First-principles data

amorphous HfO2 surface with an OH density of 6.7 nm⁻², reaction O-H* + HfCp(NMe2)3 → O-Hf(C5H5)(NMe2)2* + HNMe2 (HfCp(NMe2)3 = (cyclopentadienyl)tris(dimethylamido)hafnium) at a full inhibitor layer of 2,2,6,6-tetramethyl-3,5-heptanedione (enol) (bound by Hthd + OH* → C11H19O2* + H2O; 1.7 per nm²), less one molecule per cell,, simulation cell cross-section 1.19 nm²; HSE06-D3(BJ)//r2SCAN+rVV10 (remark: not checked against measurements; one patch of a glass that a learned potential made); apparent activation energy relative to the separated reactants -1.09 eV; energy barrier with respect to the adsorbed state 0.25 eV; ΔETS, inhibited minus uninhibited surface, each at its best site 0.65 eV; final-state energy with products adsorbed, relative to reactants at infinite separation -1.85 eV; ΔE_rxn (separated reactants → separated products) -1.69 eV
isolated Mo_ad on Ta(110) (biaxial tension, ε = 3%); r2SCAN+rVV10; shortest adatom–Ta bond length at the saddle point of the hop with the lowest activation energy 2.42 angstrom; zTS − z_top(clean) for the lowest-barrier hop 1.81 angstrom; q_Bader(TS), lowest-barrier hop -0.44 e; abs(ms) of the adatom from Hirshfeld partitioning, saddle point of the lowest-barrier hop 0.90 μ_B
SiH3(NiPr2) adsorbed on F-terminated Si(100)-(2×1) with one F per dimer atom, adsorbed without dissociation, 0.85/nm²; ωB97M-V//r2SCAN+rVV10 (remark: not checked against measurements; at best metastable, as a reacted form is lower in r2SCAN+rVV10); adsorbate binding energy Eb (more negative = stronger binding) -0.62 eV
gas-phase ion-pair dissociation e⁻ + WCl3(NH2) → WCl2(NH2)⁺ + Cl⁻ + e⁻; B2GP-PLYP-D3(BJ)//ωB97X-D3(BJ) (remark: not checked against measurements; a ground state's spin is unsure); thermochemical threshold at 0 K 7.90 eV
transition state of the gas-phase reaction Si(CH3)3(NHSi(CH3)3) + cyclo[CH2SiH2CH2SiH2] → Si(CH3)3(CH2SiH2CH2SiH2NHSi(CH3)3), singlet path; second reactant: a molecular model of a carbosilane ring of two Si; surface modeled: a low-k organosilicate; ωB97X-D3(BJ); forming Si–N bond length 1.85 angstrom; MBO of the forming Si–N bond 0.77
single Rh adatom on the Cu(110) surface; r2SCAN+rVV10; nearest-neighbor Cu distance at the lowest-energy site 2.43 angstrom; height above the topmost atom of the clean surface at the most stable adsorption site 1.18 angstrom; q_Bader at the most stable adsorption site -0.33 e; magnitude of the adatom's Hirshfeld magnetic moment (spin only) at the lowest-energy site 0.00 μ_B
(V, N)-codoped HfO2 in the antipolar Pbca structure (6.25% cation and 3.12% anion substitution, respectively), zero external stress, random alloy modelled by one Hf30V2O62N2 SQS; r2SCAN+rVV10; ECN(V) 3.1; average bond length of V 1.820 angstrom; ECN(Hf) 6.8; average bond length of Hf 2.131 angstrom; ECN(O) 3.4; average bond length of O 2.125 angstrom
gas-phase dissociative ionization e⁻ + BCl(OtBu) → B(OtBu)⁺ (as loosely held pieces) + Cl + 2 e⁻; CCSD(T)//ωB97X-D3(BJ) (remark: not checked against measurements); thermochemical threshold at 0 K 11.31 eV
solid Ga(C9H19N2)2Cl (C9H19N2 has SMILES CCC(=NC(C)C)[N-]C(C)C), hypothetical molecular crystal isostructural with its aluminum counterpart, space group C2/c, 2 formula units per primitive cell; r2SCAN+rVV10//rev-vdW-DF2 (remark: the same calculation in rev-vdW-DF2 missed its lab check on differences between like compounds); static energy of sublimation ΔE_sub, phonons and molecular vibrations excluded 139.0 kJ mol⁻¹; approximate solid-to-gas enthalpy change at 298 K (static energy change − 2RT) 134.0 kJ mol⁻¹
FSG (SiOF) with 7 at.% F (modeled as Si36F8O68), reaction Si-F + H2 → Si-H + HF of one molecule with one Si-F bond, bond with min. ETS among those tested; r2SCAN on r2SCAN+rVV10 geometries (remark: barely checked against measurements; the glass is a bond-switching model; probably about 0.2 eV too low, to judge by coupled cluster on molecules); activation energy Ea from the lowest-energy pre-reaction state at the bond 2.60 eV
bare TiN(100), reaction Mo(C6H6)2 → C12H11Mo* + H* (by C-H scission, on the surface's metal atoms) at a full inhibitor layer of aniline (bound by aniline → C6H6N* + ½ H2; 4.5 per nm²), less one molecule per cell,, 1.78 nm² cell, gas at 10 Pa; transition-state theory on r2SCAN+rVV10 (remark: not checked against measurements; a structure isn't fully relaxed; assumes that the H is carried off; other bonds change too; with estimated vibrations); log10(r_net / s⁻¹) per site at 150 °C, competing reactions neglected -2.9; log10(r_net / s⁻¹) per site at 250 °C, competing reactions neglected -2.4; log10(r_net / s⁻¹) per site at 350 °C, competing reactions neglected -1.9
amorphous In-Ga-O with In:Ga = 3:1, O atom (bonded to 4 In at 2.12 to 2.28 Å), quenched structure 1, no defects; LAK on r2SCAN geometries (remark: such values missed their lab check; a learned potential made the glass); oxygen-17 quadrupolar coupling C_Q -2.06 MHz
single gas-phase pair of neutral Na and Se atoms, lowest state found, E(AB) − E(A) − E(B); scalar-relativistic r2SCAN (remark: not checked against measurements); V(r = 1.1 Å) 39.42 eV; V(r = 1.2 Å) 26.60 eV; V(r = 1.3 Å) 18.27 eV; V(r = 1.4 Å) 12.52 eV; V(r = 1.5 Å) 8.375 eV; V(r = 1.6 Å) 5.306 eV
the reaction Rh(EtCp)* + O* → Rh* + cyclo[C(CH2CH3)(O)CHCHCHCH]* on Rh(111); optB88-vdW//rev-vdW-DF2 (remark: the same calculation in rev-vdW-DF2 missed its lab check; the saddle is only one stage's, and another may be higher; a much lower path may exist; DFT didn't follow the whole path); ETS − EIS, with the reactants adsorbed separately as the initial state 1.82 eV
CHNC adsorbed on the (010) surface of ScSi with mixed Sc/Si termination (lattice parameters c < a < b); rev-vdW-DF2 (remark: the program warned about an electronic state); shortest adsorbate-to-substrate C–Sc bond distance 2.22 angstrom; shortest adsorbate-to-substrate N–Sc bond distance 2.36 angstrom; longest C-N bond length in the adsorbate 1.35 angstrom; length of the C–H bond in the adsorbed state 1.11 angstrom
oxidative addition Ir(CH2CHCH2)(CO)2(g) + H2(g) → IrH2(CH2CHCH2)(CO)2(g); ωB97X-D3(BJ); d(H–H) of the cleaved bond in the product 2.05 angstrom; residual Mayer bond order of the cleaved H-H bond in the product 0.05; Ir-H distance (shorter new bond in the product) 1.60 Å; Ir-H Mayer bond order (shorter new bond in the product) 0.82; Ir-H distance (longer new bond in the product) 1.62 Å; Ir-H Mayer bond order (longer new bond in the product) 0.80
zinc-blende SiC, Cd_Si, q = -2, defect density 1×10²⁰ cm⁻³, without phonon-carrier scattering; HSE06 (partly with r2SCAN force constants) + T-matrix and Boltzmann transport (remark: the same calculation in r2SCAN missed its lab check on dopants that give free carriers; the defect's scattering is probably a little low; may not be converged in the phonon mesh; from a small supercell, whose images affect the defect strongly); lattice thermal conductivity reduction at 300 K 61 %; increase in thermal resistivity at 300 K 2.9 m K/kW
a-In–Ga–Zn–O with cation ratio In:Ga:Zn = 2:2:1, O atom (bonded to 2 In and 1 Ga; 3.18 Å from the defect) at interstitial H (charge -1; as H on metal; nearest metals Ga at 1.8 Å, In at 2.0 Å, In at 2.7 Å, In at 3.0 Å and Ga at 3.0 Å); HSE06 on r2SCAN geometries (remark: such values missed their lab check; a learned potential made the glass; usually not the lowest form at this charge); oxygen-17 quadrupolar coupling C_Q 5.32 MHz
CuAl2 [I4/mcm], free-standing 2.26 nm thick (110) film, 21 atomic layers, both faces Al-terminated and cut 1.35 Å above the next Al layer, 300 K, current along [1-1-1]; PBEsol on rescaled r2SCAN geometries (remark: not checked against measurements); G_ball/W (ΔEF = -0.2 eV) 22.5 G₀/nm; G_ball/W (ΔEF = -0.1 eV) 22.8 G₀/nm; G_ball/W (ΔEF = +0.1 eV) 22.7 G₀/nm; G_ball/W (ΔEF = +0.2 eV) 21.7 G₀/nm
CaF2 [Fm-3m], Ti on Ca's site; HSE06 hybrid DFT (remark: this method missed its lab check on levels); ZPL (e⁻ capture at q = +2) 5.66 eV; lattice relaxation energy for electron capture by the +2 charge state 1.96 eV; mean energy of the phonons coupled to electron capture by a center of charge +2 59 meV; lower-bound estimate of the Huang–Rhys parameter S for electron trapping in charge state +2 33.3; classical NMP barrier (e⁻ capture, initial charge state +2) 1.75 eV; vertical emission energy for radiative electron capture by the +2 state 3.70 eV
reaction Ni(CH3CH(CH3)NC(CH2)NCH(CH3)CH3)(iPr-amd)* → Ni(iPr-amd)* + CH3CH(CH3)NC(CH2)NCH(CH3)CH3* on Ni/Si-terminated NiSi(111), iPr-amd: N,N'-diisopropylacetamidinate; RPBE//rev-vdW-DF2 (remark: the barrier may be far too high, as the path may not begin at the reactant's lowest pose); reaction barrier measured from the adsorbed reactant 0.26 eV
gaseous HfCp2Cl; ωB97M-V//ωB97X-D3(BJ); ground-state multiplicity 2
Sb/InSe monolayer with one upper-face Se monovacancy (one Sb atom, no substrate), landing site for approach from below; r2SCAN+rVV10 (remark: this method missed its lab check); z (mid-plane of the sheet = 0) -3.99 angstrom
gas-phase reaction SnH3(OtBu) → SnH3 + OtBu; a collision-limit estimate on ωB97M(2)//PBE0-D3(BJ) (remark: not checked against measurements); log10 of the upper-bound first-order rate constant (s⁻¹) in the high-pressure limit at 200 °C -18.5; log10 of the upper-bound first-order rate constant (s⁻¹) in the high-pressure limit at 300 °C -12.0; log10 of the upper-bound first-order rate constant (s⁻¹) in the high-pressure limit at 400 °C -7.5